Calculated properties

compound & space group & system & theory & result \\
\hline
BiBa6P3 & Pmn21, No. 31 & wavelength: 355, thickness: 2000, diameter: 50, bias: 3, gap: HSE06, bands: hse06 & a photodiode's simulation (drift-diffusion, with HSE06's gap and carriers and r²SCAN+rVV10's spectrum) & bandwidth (BW) as a photodiode 2.27 GHz; photodiode quantum efficiency (QE) at 355 nm 100 %; bandwidth-efficiency product (BEP) 2.27 GHz; saturation photocurrent density 157.6 A/cm² \\
Sn3Cd2O8 & C2/m, No. 12 & - & a photodiode's simulation (drift-diffusion, with HSE06's gap and AMSET on r²SCAN's bands) & bandwidth (BW) as a photodiode 1.43 GHz; bandwidth-efficiency product (BEP) 1.25 GHz; saturation photocurrent density 291.6 A/cm²; photodiode quantum efficiency (QE) at 355 nm 88 % \\
VZn2N3 & Cmc21, No. 36 & - & a photodiode's simulation (drift-diffusion, with HSE06's gap and AMSET on r²SCAN's bands) & bandwidth (BW) as a photodiode 23.91 GHz; bandwidth-efficiency product (BEP) 21.17 GHz; saturation photocurrent density 8139.2 A/cm²; photodiode quantum efficiency (QE) at 405 nm 89 % \\
NdOCl (neodymium oxide chloride) & P4/nmm, No. 129 & - & a photodiode's simulation (drift-diffusion, with HSE06's gap and AMSET on r²SCAN's bands) & bandwidth (BW) as a photodiode 0.25 GHz; bandwidth-efficiency product (BEP) 0.00 GHz; saturation photocurrent density 88.8 A/cm²; photodiode quantum efficiency (QE) at 193 nm 2 % \\